{"compound": "FePd₅Pt₂", "space_group": "Pbam", "method": "DFT-r2SCAN", "intraband plasma frequency [eV]": 4.77, "Fermi velocity vF (rms) [×10⁵ m/s]": 3.81, "ρλ [×10⁻¹⁶ Ω m²]": 10.7, "lowest Drude plasma frequency [eV]": 4.44, "maximum plasma frequency [eV]": 5.17, "product of resistivity and electron mean free path along the most favourable axis [×10⁻¹⁶ Ω m²]": 8.92}
{"compound": "Ho2OsB6", "space_group": "Pbam", "method": "DFT-r2SCAN", "intraband plasma frequency [eV]": 1.64, "Fermi velocity vF (rms) [×10⁵ m/s]": 3.95, "ρλ [×10⁻¹⁶ Ω m²]": 77.3, "lowest Drude plasma frequency [eV]": 1.16, "maximum plasma frequency [eV]": 1.87, "product of resistivity and electron mean free path along the most favourable axis [×10⁻¹⁶ Ω m²]": 63.5}
{"compound": "Sr₅Ga₉", "space_group": "Cmcm", "method": "DFT-r2SCAN", "intraband plasma frequency [eV]": 2.34, "Fermi velocity vF (rms) [×10⁵ m/s]": 4.73, "ρλ [×10⁻¹⁶ Ω m²]": 43.9, "lowest Drude plasma frequency [eV]": 1.81, "maximum plasma frequency [eV]": 3.02, "product of resistivity and electron mean free path along the most favourable axis [×10⁻¹⁶ Ω m²]": 26.9}
{"compound": "TcOCl₂", "space_group": "C2/m", "method": "r²SCAN+rVV10", "intraband plasma frequency [eV]": 3.62, "Fermi velocity vF (rms) [×10⁵ m/s]": 4.98, "ρλ [×10⁻¹⁶ Ω m²]": 19.5, "lowest Drude plasma frequency [eV]": 0.19, "maximum plasma frequency [eV]": 6.24, "product of resistivity and electron mean free path along the most favourable axis [×10⁻¹⁶ Ω m²]": 6.59}
{"compound": "ScNb₂Rh₉", "space_group": "P4/mmm", "method": "DFT-r2SCAN", "intraband plasma frequency [eV]": 5.38, "Fermi velocity vF (rms) [×10⁵ m/s]": 5.15, "ρλ [×10⁻¹⁶ Ω m²]": 9.26, "lowest Drude plasma frequency [eV]": 4.82, "maximum plasma frequency [eV]": 5.64, "product of resistivity and electron mean free path along the most favourable axis [×10⁻¹⁶ Ω m²]": 8.37}
{"compound": "Ca₅Mg₁₉Si₁₂", "space_group": "P-62m", "method": "DFT-r2SCAN", "intraband plasma frequency [eV]": 0.96, "Fermi velocity vF (rms) [×10⁵ m/s]": 3.01, "ρλ [×10⁻¹⁶ Ω m²]": 172, "lowest Drude plasma frequency [eV]": 0.70, "maximum plasma frequency [eV]": 1.35, "product of resistivity and electron mean free path along the most favourable axis [×10⁻¹⁶ Ω m²]": 89.2}
{"compound": "Zr₆CoS₂", "space_group": "Pnnm", "method": "DFT-r2SCAN", "intraband plasma frequency [eV]": 2.55, "Fermi velocity vF (rms) [×10⁵ m/s]": 2.38, "ρλ [×10⁻¹⁶ Ω m²]": 20.6, "lowest Drude plasma frequency [eV]": 1.18, "maximum plasma frequency [eV]": 4.02, "product of resistivity and electron mean free path along the most favourable axis [×10⁻¹⁶ Ω m²]": 9.34}
{"compound": "PaPu₆O₁₂", "space_group": "R-3", "method": "r²SCAN+U", "intraband plasma frequency [eV]": 0.26, "Fermi velocity vF (rms) [×10⁵ m/s]": 0.24, "ρλ [×10⁻¹⁶ Ω m²]": 197, "lowest Drude plasma frequency [eV]": 0.17, "maximum plasma frequency [eV]": 0.37, "product of resistivity and electron mean free path along the most favourable axis [×10⁻¹⁶ Ω m²]": 103}